Formula	Symmetry	System	Functional	Remark	Result
bcc quicksilver	-	r2SCAN structure	PBEsol + Boltzmann transport with a constant mean free path	not checked against measurements; the lattice has imaginary phonons at 295 K in one or more functionals	orbital contribution to the transverse MR ratio (3-axis avg., B·λ = 100 T·nm) 0.88 %; orbital contribution to the transverse MR ratio (3-axis avg., B·λ = 1000 T·nm) 38 %; longitudinal orbital magnetoresistance Δρ/ρ at Bℓ = 100 T nm, averaged over three axes 0.39 %; longitudinal orbital magnetoresistance Δρ/ρ at Bℓ = 1000 T nm, averaged over three axes 15 %
gaseous SeO3	-	name: selenium trioxide	ωB97X-D3(BJ)	-	charge on the Se atom from Hirshfeld population analysis (HPA) 0.80 e; Hirshfeld partial charge on each oxygen atom -0.27 e
α-quartz silicon(IV) oxide	-	Cu-C pair (Cu_i–C_Si), charge 0, spin 1/2, about C2 symmetry, nucleus: O with 2 Si at 1.61 Å, 3.14 Å from the atom with the most spin, mean of 2 alike	DD-PBE0 on HSE06 geometries	-	isotropic hyperfine parameter a for ¹⁷O -0.91 MHz; ¹⁷O dipolar hyperfine coupling T (A∥ = a_iso + 2T) -0.57 MHz; oxygen-17 quadrupole coupling constant (QCC) -5.54 MHz; atomic spin population (Voronoi partitioning) 0.003 electrons
rutile germanium oxide	-	H-vacancy pair (H_i–V_Ge), charge -2, spin 1/2, about Cs symmetry, nucleus: Ge with 6 O at 1.77 to 1.96 Å, 4.34 Å from the atom with the most spin	HSE06	the isotropic part lacks core polarization	⁷³Ge isotropic HF parameter a 1.13 MHz; ⁷³Ge anisotropic hf coupling A_aniso (A∥ = A_iso + 2A_aniso) 0.01 MHz
V_S point defect in a suspended GaS monolayer	-	-	HSE06	such values missed their lab check	double donor level (2+/+) above Ev 0.00 eV; double donor level (2+/+) below Ec 3.24 eV; ε(+2/+1) vs. vacuum -6.78 eV; donor level (+/0) above Ev 0.48 eV; donor level (+/0) below Ec 2.76 eV; ε(+1/0) vs. vacuum -6.29 eV
rutile SnO2	P42/mnm	N on O's site next to a vacancy of O, charge +2, spin 1/2, about C2v symmetry, nucleus: Sn with 5 O at 2.03 to 2.06 Å and 1 N at 2.25 Å, 2.25 Å from the atom with the most spin	HSE06	-	atomic spin population (Voronoi partitioning) -0.005 electrons; net s-electron spin within the atom's projector augmented-wave sphere -0.004 electrons; p-orbital spin population in the atom's PAW sphere -0.006 electrons; Nd↑ − Nd↓ in the atom's PAW sphere -0.001 electrons; f-projected spin magnetization within the atom's PAW sphere 0.001 electrons
LiF (lithium fluoride)	Fm-3m	(110) slab, 15.5 Å slab, relaxed in the 1×1 cell, cut between atomic planes 1.41 Å apart, with Li and F outermost on both sides	r2SCAN	may be a surface state	energy to raise an electron from the highest filled state to the vacuum level 7.52 eV
amorphous Al2O3/amorphous In3GaZn2O8 heterostructure	-	O atom (bonded to 3 Al at 1.74 to 1.91 Å; 2.8 Å from the defect's centre; 3.2 Å into the amorphous Al2O3 from the interface) at an O vacancy with added N (charge 0; spin moment 1 μB; 5.3 Å into the amorphous Al2O3 from the interface) in a stack	HSE06 ΔSCF	atoms' shifts narrowly missed their lab check; one small model of the interface; the mean of any spin-split line	O 1s chemical shift relative to the same atom in the absence of the defect -0.12 eV
one Bi atom on free-standing monolayer h-BN with a 21.8° tilt boundary of pentagons and heptagons, with N-N bonds	-	where it lands from below	r²SCAN+rVV10	-	QTAIM charge of Bi 1.06 e; Hirshfeld moment on Bi 0.83 μ_B; net magnetic moment (spin) 1 μ_B; shortest Bi-N distance 2.12 Å
reaction Ni(PF3)4(g) + 6 SiH2Cl2(g) → NiSi2(s) + 4 SiHCl3(g) + 4 PF3(g) + 4 H2(g)	-	-	ωB97M-V with measured sublimation enthalpies and rev-vdW-DF2's formation energy of the solid	this method missed its lab check	enthalpy change of the reaction at 298 K -0.50 eV
dissociative electron capture by gaseous SO2F to give SOF + O⁻	-	-	CCSD(T)//ωB97X-D3(BJ)	not checked against measurements	thermodynamic threshold (T = 0 K) 2.22 eV
the gas-phase reaction Cr(C2H4)(CO)5 → Cr(CO)5 + C2H4	-	-	ωB97M-V//PBE0-D3(BJ)	this method missed its lab check	bond strength as the dissociation enthalpy at T = 298 K 110.7 kJ mol⁻¹; ΔG_rxn at 298 K and 1 bar 62 kJ mol⁻¹; ΔG_rxn at 500 K and 1 bar 28 kJ mol⁻¹; ΔG_rxn at 700 K and 1 bar -4 kJ mol⁻¹
cyclo[C(CH2CH3)(O)CHCHCHCH]* → EtCp* + O* on Ir(111)	-	-	optB88-vdW//rev-vdW-DF2	the same calculation in rev-vdW-DF2 missed its lab check	Ea from the adsorbed reactant 0.89 eV
surface reaction Ta(NH)I2* → TaI2* + NH* on the N termination of ε-phase TaN(10-11)	-	-	rev-vdW-DF2	this method puts whole depositions too far uphill	energy of reaction with all species adsorbed separately 0.35 eV
amorphous InGaZnO4 quenched at 3 K/ps	-	O atom (bonded to 2 In and 1 Ga; to 2 In, 1 Ga and 1 Zn without the defect; 2.49 Å from the defect) at an O vacancy (charge +2; the missing O was bonded to 1 In, 2 Ga and 1 Zn; nearest metals In at 2.2 Å, Zn at 2.4 Å, Ga at 2.5 Å, Ga at 2.8 Å and In at 3.1 Å)	r2SCAN	such values missed their lab check; a learned potential made the glass	electric quadrupole coupling constant C_Q of the O-17 nucleus 4.80 MHz; asymmetry parameter η of the electric field gradient tensor 0.11
diamond cubic Si	Fd-3m	Zn on Si's site next to interstitial Ni, net spin 2 μB at charge 0 and 1 μB at charge -1	HSE06	the spin is unsure; from an extrapolated curve; such barriers missed their lab check, and real ones can be far lower	classical activation energy for electron capture at charge 0, from the CC diagram 0.53 eV
reaction Rh(acac)(cod)* → Rh(cyclo[CH2CH2CHCHCH2CHCHCH])(acac)* + H* on Rh(111) precovered with 5.7 NH per nm²	-	1.57 nm² cell, acac: acetylacetonate, cod: 1,5-cyclooctadiene	harmonic transition-state theory on rev-vdW-DF2	this method missed its lab check on clean surfaces' barriers; may be too fast, as any rise to the separated fragments isn't counted	decadic logarithm of the forward rate coefficient in s⁻¹ at 200 °C -3.7; decadic logarithm of the forward rate coefficient in s⁻¹ at 300 °C -1.2; decadic logarithm of the forward rate coefficient in s⁻¹ at 400 °C 0.6; log10 of the reactive uptake coefficient at 300 °C, excluding site blocking by the layer -8.9
NiAl(110) (clean surface)	-	intact adsorbed TaCl5, coverage 1.08 per nm²	r²SCAN on r²SCAN+rVV10 geometries	-	work function Φ of the adsorbate/substrate system 5.46 eV
am-In2O3	-	In atom (bonded to 7 O; to 6 O without the defect; 3.66 Å from the defect) at an O vacancy (charge 0; the missing O was bonded to 4 In; nearest metals In at 1.6 Å, In at 1.8 Å, In at 2.4 Å, In at 2.5 Å and In at 3.7 Å)	LAK on r²SCAN geometries	such values missed their lab check, which had only other elements; a learned potential made the glass	¹¹⁵In NQCC (C_Q) -109 MHz
amorphous In-Ga mixed oxide with a molar In-to-Ga ratio of 1:5	-	Ga atom (neighbours O at 1.88, 1.88, 1.93 and 1.97 Å; H at 1.69 Å; nearest metal Ga at 2.79 Å; 1.69 Å from the defect) at interstitial H (charge -1; as H on metal; nearest metals Ga at 1.7 Å, Ga at 1.8 Å, Ga at 2.3 Å, Ga at 2.8 Å and In at 3.3 Å)	LAK on r²SCAN geometries	such values missed their lab check; a learned potential made the glass; usually not the lowest form at this charge	⁷¹Ga quadrupole coupling constant (C_Q) 16.6 MHz; asymmetry parameter η of the electric field gradient tensor 0.28
ZnO (zinc monoxide)	P6_3mc	substitutional As on the O site at the (11-20) prismatic stacking fault, with a shift of 1/2[1-101], charge -1	PBEsol on r²SCAN geometries	not checked against measurements	segregation energy at the site closest to the fault plane (negative = bound) -0.437 eV
dissociation of Al(Me-amd)I* into AlI* and Me-amd* on Al/Co-terminated CoAl(110)	-	Me-amd: N,N'-dimethylacetamidinate	optB88-vdW//rev-vdW-DF2	this method puts whole depositions too far uphill; a bond is so stretched that an adsorbate may be little more than its pieces	energy of reaction with all species adsorbed separately 0.71 eV
BiScO3 (bismuth scandium oxide)	R3c	-	DD-PBE0 on r²SCAN+rVV10 geometries	-	calculated band gap 4.3 eV
the gas-phase silylation Nb(CH3O)5 + SiH4 → Nb(CH3O)4(SiH3) + CH3OH	-	-	ωB97X-D3(BJ)	-	r(Nb–O) of the reacting bond in the first reactant 1.90 Å; Mayer bond order of the first reactant's reacting niobium–oxygen bond 0.96; Hirshfeld charge of Nb in the first reactant 1.00 e; R_H–Si (reacting bond in reactant 2) 1.48 Å; BO_Mayer(H–Si) of the reacting bond in reactant 2 0.96